Computed values

Crystal & Symmetry & System & Functional & Result \\
\hline
ordered Li$_{0.5}$Na$_{0.5}$TaO$_{3}$ & R3, rhombohedral & - & PBE & formation energy -2.68 eV/atom \\
Cs2VOF5 & Cmcm & - & PBE+U & maximum site-projected spin moment 0.000 μB \\
Ta$_{5}$MoC$_{6}$ & C2/m, monoclinic & +1.8% shear strain between [010] and [001] & PBEsol & near-Fermi-level density of states (DOS, window half-width ≈ 0.4 eV) 0.345 states/eV per atom; strain-induced change in total energy 2.468 meV/atom; shear stress τ 4.029 GPa \\
Ni2PtPd & I4/mmm & - & PBE & magnetic moment 0.54 μ_B/atom \\
Hf$_{3}$CN$_{2}$ & P2$_{1}$/m, monoclinic & +2% biaxial strain in the (001) plane, other dimensions held & r²SCAN & calculated electronic band gap 0.00 eV \\
Ba$_{2}$TiSnO$_{6}$ & P4/mmm, tetragonal & - & rigid-ion Morse (force field) & C$_{44}$ 111.9 GPa; ν (Hill average) 0.257; polycrystalline P-wave velocity 6.493 km/s; aggregate shear-wave velocity V$_{S}$ 3.714 km/s; Debye temperature derived from elastic moduli 516.7 K \\
Pb$_{2}$SnTiO$_{6}$ & P4mm, tetragonal & +1.2% uniaxial strain along [110] & PBE & cell volume per atom 13.9 Å³/atom \\
NbCl$_{4}$ & C2/m, monoclinic & at 2 GPa & HSE06@PBE & calculated electronic band gap 1.80 eV \\